CCSD(T)//ωB97X-D3(BJ) gives the gas-phase dissociative ionization e⁻ + GaBr3(NCMe) → GaBr2(NCMe)⁺ + Br + 2 e⁻ (NCMe: acetonitrile) (remark: not checked against measurements) a thermodynamic threshold (T = 0 K) of 9.99 eV. TASK on r²SCAN geometries gives ZnSe (space group F-43m) doped with 6.9×10²⁰ cm⁻³ Na occupying 3.12% of the Zn sublattice (regularly spaced neutral dopants, constrained to the pristine r2SCAN cell, no SO coupling) (remark: not checked against measurements) a doped-to-undoped band velocity ratio at the Fermi surface, corrected for supercell band folding of 0.88, a Bloch spectral weight of the unfolded band at the Fermi level EF of 84 %, a Na-projected weight of the band at EF of 0.2 % and a host band weight on the substitution site before doping (at the Fermi surface) of 0.7 %. r²SCAN gives an H atom (of a hydroxyl; nearest O at 0.999 and 1.66 Å; its O has Zn at 1.94 Å (which has 4 O), In at 2.06 Å (6 O)) at interstitial H (charge +1; as a hydroxyl; nearest metals Zn at 2.3 Å, Zn at 2.5 Å, In at 2.6 Å, In at 2.9 Å and Zn at 2.9 Å) in a-InZnO (In:Zn = 1:3) (remark: such values missed their lab check, which had only other elements; a learned potential made the glass; includes a lasting rearrangement of the glass) a ²H quadrupole coupling constant C_Q of 0.193 MHz and a η (EFG) of 0.09. HSE predicts that HfO₂:S in the polar Pca21 orthorhombic phase, 6.25% anion-site substitution (no applied stress or strain, modeled with a Hf₃₂O₆₀S₄ cell) (remark: not checked against measurements) has a lattice parameter a of 5.296 Å, a b-axis lattice parameter of 5.121 Å and a lattice parameter c of 5.084 Å. rev-vdW-DF2 predicts that RuOF4* dissociation to RuF4* + O* on NH/Ru(0001) with 7.9 NH species/nm² (supercell area of 1.02 nm²) (remark: this method missed its lab check on clean surfaces' barriers; the layer rearranges into a higher form than its reference, and a lower one may exist) has an activation energy from the adsorbed reactant of 0.64 eV, a transition-state energy relative to the gas-phase reactant of -3.66 eV and a difference in gas-referenced transition-state energy between the covered and clean surfaces (covered − clean) of 0.89 eV. r²SCAN predicts that an H atom (of a hydroxyl; nearest O at 0.993 and 1.83 Å; its O has Ga at 1.93 Å (which has 4 O), Zn at 2.13 Å (4 O), Zn at 2.19 Å (4 O)) at interstitial H (charge +1; as a hydroxyl; nearest metals Zn at 2.4 Å, Ga at 2.5 Å, Zn at 2.6 Å, Ga at 2.6 Å and Zn at 2.8 Å) in a-GaZnO (Ga:Zn = 1:5) (remark: such values missed their lab check, which had only other elements; a learned potential made the glass) has a ²H quadrupole coupling constant C_Q of 0.216 MHz and a η (EFG) of 0.04. PBEsol on r²SCAN geometries gives an N vacancy (0.3 Å outside the electrode's outer plane; nearest its centre are O at 1.1 Å, Ta at 2.0 Å and Ta at 2.1 Å) in a stack of amorphous HfO₂ sandwiched between TaN(001) electrodes with 4.8 additional O atoms/nm² (remark: atoms' shifts narrowly missed their lab check; one small model of the interface; the stack has a lower, rebuilt form; includes a wider rearrangement of the stack; atoms move off their sites) an initial-state contribution to the defect-induced Hf 4f binding-energy shift of an atom 2.7 Å from the defect's center of 0.02 eV, an initial-state contribution to the defect-induced O 1s binding-energy shift of an atom 2.8 Å from the defect's center of 0.17 eV, an initial-state contribution to the defect-induced O 1s binding-energy shift of an atom 2.9 Å from the defect's center of -0.19 eV, an initial-state contribution to the defect-induced O 1s binding-energy shift of an atom 3.0 Å from the defect's center of 0.11 eV, an initial-state N 1s core-level shift (CLS) in binding energy due to the defect for a single atom at 3.1 Å from its centre (lower in value of 2 inequivalent sites there) of -0.23 eV and an initial-state N 1s core-level shift (CLS) in binding energy due to the defect for a single atom at 3.1 Å from its centre (higher in value of 2 inequivalent sites there) of 0.18 eV. rev-vdW-DF2 gives the band of the torsion of SH bonded to Mo (mixed with the Mo-S stretch of SH bonded to Mo; one mode per cell) at the reacting site after the step O-MoOCl3* + H2S → O-MoOCl2(SH)* + HCl (earlier: MoOCl4 binds at O-H and loses Cl as HCl) on α-cristobalite SiO2(101) with 4.9 single silanols per nm² (1.6 nm² cell) (remark: not checked against measurements; the product may have lower forms; less sure, as it couples to atoms that were held) an out-of-plane IR intensity per cell of 0.1 km/mol. rev-vdW-DF2 gives the reaction CO* → C* + O* on Si-terminated HfSi(210) (axes b < c < a) (remark: this method missed its lab check; the surface itself rearranges) an activation energy from the adsorbed reactant of 1.44 eV and a transition-state energy relative to the gas-phase reactant of 0.01 eV. HSE06 on r²SCAN geometries predicts that an In atom (bonded to 5 O; 2.89 Å from the defect) at interstitial H (charge -1; as H on metal; nearest metals In at 1.9 Å, In at 2.0 Å, Zn at 2.7 Å, In at 2.9 Å and In at 3.5 Å) in amorphous In-Zn oxide (In:Zn = 5:1) (remark: such values missed their lab check, which had only other elements; a learned potential made the glass; usually not the lowest form at this charge; includes a lasting rearrangement of the glass) has a ¹¹⁵In C_Q of 285 MHz. r²SCAN ΔSCF on r²SCAN+rVV10 geometries predicts that an N atom (in C12H30N4W; bonded to 2 C and W, and to Hf of the surface; N-C 1.47 to 1.48 Å, N-W 2.17 Å, N-surface Hf 2.47 Å) of reacted W(NtBu)2(NMe2)2 (turned into C12H31N4OW (with OH from the slab, on Hf and O)) on hydroxyl-covered monoclinic HfO₂(-111) with OH densities of 2.3 nm⁻² (terminal) and 2.3 nm⁻² (bridging) (adsorbed at a surface density of 0.57 × 10¹⁴ per cm²) (remark: not checked against measurements; other products may be lower) has a N 1s CLS vs. N bonded to 2 C and W in the free W(NtBu)2(NMe2)2 molecule of -0.34 eV, an initial-state part of the N 1s shift (relative to N bonded to 2 C and W in gaseous W(NtBu)2(NMe2)2) of 0.69 eV and a final-state (screening) part of the N 1s shift (relative to N bonded to 2 C and W in gaseous W(NtBu)2(NMe2)2) of -1.03 eV. optB88-vdW//rev-vdW-DF2 predicts that the splitting of Ta(CH₃)₃Cl₂* into Ta(CH₃)₂Cl₂* and CH₃* on the aluminum-terminated (110) face of Al₃Ta already carrying 17.9 adsorbed tantalum atoms per square nanometer (periodic surface cell of 1.4 square nanometres) (remark: the same calculation in rev-vdW-DF2 missed its lab check on clean surfaces' barriers; it may split as it lands; DFT didn't follow the whole path; further bonds break past the saddle) has an activation energy from the adsorbed reactant of 0.36 eV. rev-vdW-DF2 predicts that NH3 adsorbed on Ir(111) precovered with 1.9 (Cp) per nm² (1.61 nm² cell) (remark: the layer has a lower arrangement that the search missed) has a net QTAIM charge on the adsorbate of 0.18 e, a work function shift upon adsorption of -0.35 eV and a highest harmonic vibrational frequency of the adsorbate of 3421 cm⁻¹. RPBE//r²SCAN+rVV10 predicts that the reaction Fe* + Cl* + CH4(g) → Fe(CH3)* + HCl(g) at a top Fe atom (originally bonded to 5 Cl) on (10-14) surface of FeCl₂ (in-plane supercell area: 1.50 nm2) (remark: not checked against measurements; its electronic state is in doubt) has a reaction energy for uptake of the ligand of 2.32 eV. ωB97X-D3(BJ) predicts that the reactant-side complex along the gas-phase abstraction path from Al(CH₃)₂Cl + GeH₃ to Al(CH₃)₂ + GeH₃Cl (spin multiplicity 2) has a distance between the Al and Cl atoms whose bond is broken in the reaction of 2.14 Å, a Mayer bond index of the Al-Cl bond that the reaction cleaves of 1.06, a Ge–Cl separation for the bond created by the reaction of 3.46 Å and a bond order (Mayer) of the Ge–Cl bond formed on going from reactants to products of 0.06. LAK on r²SCAN geometries gives an O atom (bonded to 3 Ga; 2.95 Å from the defect) at interstitial H (charge -1; as H on metal; nearest metals Ga at 1.5 Å, Zn at 2.4 Å, Ga at 2.5 Å, Ga at 2.9 Å and Ga at 3.3 Å) in amorphous Ga-Zn oxide (Ga:Zn = 2:1) (remark: such values missed their lab check; a learned potential made the glass; usually not the lowest form at this charge) an oxygen-17 quadrupolar coupling C_Q of 3.99 MHz. harmonic transition-state theory on RPBE//rev-vdW-DF2 predicts that the elementary step RhCl(CO)₂* + Si* ⟶ Rh(CO)₂* + SiCl* on Si-precovered Rh(211) at 3.7 Si per nm² (periodic surface cell of 1.07 square nanometres) (remark: a bond is so stretched that an adsorbate may be little more than its pieces; a ligand is bound by another atom than usual; an adsorbed state may be short-lived; it may split as it lands; may be too fast, as any rise to the separated fragments isn't counted) has a log10 of the forward rate constant in site⁻¹ s⁻¹ at 200 °C and unit coverages of 5.5, a log10 of the forward rate constant in site⁻¹ s⁻¹ at 300 °C and unit coverages of 6.8 and a log10 of the forward rate constant in site⁻¹ s⁻¹ at 400 °C and unit coverages of 7.7. DD-RSH-CAM gives Bi substituting for Ti in tetragonal BaTiO₃ in P4mm (remark: the perfect host is probably unstable at 0 K; spin-orbit coupling matters here, and is left out; this method missed its lab check) a transition level (+/-) above Ev of 2.33 eV and a transition level (+/-) below Ec of 1.98 eV. ωB97M-V//ωB97X-D3(BJ) gives the metathesis reaction Ta(CH₃O)₅ + AlCl₃ → Ta(CH₃O)₄Cl + Al(CH₃O)Cl₂ in the gas phase (remark: not checked against measurements) a H(TS) − ΣH(isolated starting reactants) at 298 K for step 1 of 2 on the singlet path of -166.3 kJ mol⁻¹. r²SCAN predicts that a Ga atom (bonded to 4 O; 3.81 Å from the defect) at an O vacancy holding one H (charge -1; as H on metal; the missing O was bonded to 1 In and 2 Ga; nearest metals Ga at 1.8 Å, Ga at 2.0 Å, In at 2.5 Å, Zn at 3.3 Å and Ga at 3.4 Å) in amorphous In-Ga-Zn-O (In:Ga:Zn = 1:4:1) (remark: such values missed their lab check; a learned potential made the glass; it may ionize in a larger cell; metals trap two of the electrons, and in HSE06 such forms are almost never as stable as charge +1) has a ⁷¹Ga QCC (C_Q) of 12.9 MHz and a η (EFG) of 0.68. rev-vdW-DF2 gives the SiH₃Cl* → SiH₂Cl* + H* step on Si-terminated TaSi₂(10-12) at a CH₃O precoverage of 7.9 nm⁻² (periodic surface cell of 1.53 square nanometres) (remark: this method missed its lab check on clean surfaces' barriers; the layer has a lower arrangement that the search missed; the saddle has no imaginary mode on a rigid slab; the surface itself rearranges; the search may have missed a lower arrangement of the layer; may include a further rebuilding of the surface; any barrier to entering the layer is left out; the saddle is mainly another motion than the bond's breaking) a transition-state energy relative to the gas-phase reactant of -0.07 eV. r²SCAN+rVV10 predicts that the reaction Ge-O + NH3 → Ge-NH2 + H-O of one molecule with one Ge-O bond in non-crystalline GeO₂ (state: pre-reaction complex, site: one bond selected for low TS energy, length: 1.75 Å, attacked Ge neighbours: 4 O, leaving O neighbours: 2 Ge, bond angle at leaving O: 160°) (remark: a learned potential made the glass) has a distance between the attacked Ge and the leaving O of 1.83 Å, a Ge···N separation of the attacked centre and the guest molecule's N of 2.05 Å, a distance between the N of the molecule and the transferred H of 1.03 Å and an O(leaving)–H(transferred) distance of 2.62 Å. DD-RSH-CAM gives K substituting for Zr in ordered Hf₀.₅Zr₀.₅O₂ in P2₁ (alloy with ordered site occupancies) a shortest K–O separation, defect charge -3 of 2.30 Å and a K off-site displacement, q = -3 of 0.09 Å. PBE0-D3(BJ)/SMD//B3LYP-D4 gives aqueous-phase silicon–nitrogen bond hydrolysis assisted by NH₃ in silicon nitride modeled as the Si(OH)₃-NHSi(OH)₃ cluster (3 additional explicit water molecules, 1 M etchant, associative mechanism) (remark: this method missed its lab check; the change with temperature is unreliable; ωB97M-V's Si-N barriers are far below those from measured etch rates) a log10 of the per-bond transition state theory rate in s⁻¹ at 80 °C in 1 M etchant of 3.1.